Computed values

We ran harmonic transition-state theory on rev-vdW-DF2 on the decomposition of adsorbed SiH$_{2}$I$_{2}$ to adsorbed SiHI$_{2}$ and adsorbed H on silicon-terminated tetragonal MoSi$_{2}$(112) with 16.9 extra silicon atoms preadsorbed per square nanometer (1.24 nm² cell) (remark: this method missed its lab check on clean surfaces' barriers; the layer has a lower arrangement that the search missed; the surface itself rearranges; counts from the reactant's rearranged layer; a lower path, on which other bonds change too, may exist) and found that its log10 of the reaction probability per incident gas molecule at 300 °C is -0.6.

When the reaction Rh(C2H4)2(acac)* → Rh(CH3C(O)CHC(CH2)O)(C2H4)2* + H* on Rh(111) precovered with 23.5 B per nm² (1.57 nm² cell, acac: acetylacetonate) is calculated with harmonic transition-state theory on RPBE//rev-vdW-DF2 (remark: the layer has a lower arrangement that the search missed; the search may have missed a lower arrangement of the layer), the log10 of the reaction probability per incident gas molecule at 300 °C is -17.7.

We ran harmonic transition-state theory on r2SCAN+rVV10//rev-vdW-DF2 on the reaction NH3* → NH2* + H* on Mo(110) precovered with 12.5 CO per nm² (1.12 nm² cell) (remark: the same calculation in rev-vdW-DF2 missed its lab check on clean surfaces' barriers; any barrier to entering the layer is left out) and found that its base-10 logarithm of the reaction probability per incident gas molecule at 300 °C, if not blocked by the layer is -1.2.

When the reaction AlH3(N(CH3)3)* → AlH3* + N(CH3)3* on Al-terminated θ-CuAl2(001) precovered with 21.9 Cu per nm² (1.46 nm² cell) is calculated with harmonic transition-state theory on r2SCAN+rVV10//rev-vdW-DF2 (remark: the same calculation in rev-vdW-DF2 missed its lab check on clean surfaces' barriers; the layer has a lower arrangement that the search missed; the barrier may be far too high, as the path may not begin at the reactant's lowest pose; the surface itself rearranges; counts from the reactant's rearranged layer; the top may be too high, as its layer is in a higher form than the reactant's; the layer is metastable; may be too fast, as any rise to the separated fragments isn't counted), the log10 of the reaction probability per incident gas molecule at 300 °C is 0.0.

When the reaction Ru(EtCp)(dmpd)* → Ru(dmpd)* + (EtCp)* on Ru(0001) precovered with 10.1 H per nm² (1.59 nm² cell, dmpd: 2,4-dimethylpentadienyl) is calculated with harmonic transition-state theory on r2SCAN+rVV10//rev-vdW-DF2 (remark: the same calculation in rev-vdW-DF2 missed its lab check on clean surfaces' barriers; the layer rearranges into a higher form than its reference, and a lower one may exist; the search may have missed a lower arrangement of the layer; any barrier to entering the layer is left out; DFT didn't follow the whole path; the saddle is mainly another motion than the bond's breaking; may be too fast, as any rise to the separated fragments isn't counted), the base-10 logarithm of the reaction probability per incident gas molecule at 300 °C, if not blocked by the layer is -3.7.

We ran harmonic transition-state theory on RPBE//rev-vdW-DF2 on Br transfer to the surface (SiBr$_{2}$* → SiBr* + Br*) on the Si-terminated C54-TiSi$_{2}$(111) slab with a preadsorbed Si adlayer of 17.6 atoms nm⁻² (1.36 nm² cell) (remark: the layer has a lower arrangement that the search missed; the barrier may be far too high, as the path may not begin at the reactant's lowest pose; the surface itself rearranges; the layer rearranges into a lower form than its reference; the search may have missed a lower arrangement of the layer) and found that its log10 of the reaction probability per incident gas molecule at 300 °C is 0.0.

When the reaction C2H2* → CHC* + H* on Al/Ni-terminated NiAl(110) precovered with 3.2 I per nm² (0.94 nm² cell) is calculated with harmonic transition-state theory on optB88-vdW//rev-vdW-DF2 (remark: the same calculation in rev-vdW-DF2 missed its lab check on clean surfaces' barriers; the barrier may be too high, as the path starts above the reactants' lowest state; any barrier to entering the layer is left out), the base-10 logarithm of the reaction probability per incident gas molecule at 300 °C, if not blocked by the layer is 0.0.

When the reaction Ir(EtCp)(chd)* → Ir(cyclo[CH2CHCHCHCHCH])(EtCp)* + H* on Ir(111) precovered with 7.4 O per nm² (1.61 nm² cell, chd: 1,3-cyclohexadiene) is calculated with harmonic transition-state theory on r2SCAN+rVV10//rev-vdW-DF2 (remark: the same calculation in rev-vdW-DF2 missed its lab check on clean surfaces' barriers; any barrier to entering the layer is left out; may be too fast, as any rise to the separated fragments isn't counted), the base-10 logarithm of the reaction probability per incident gas molecule at 300 °C, if not blocked by the layer is 0.0.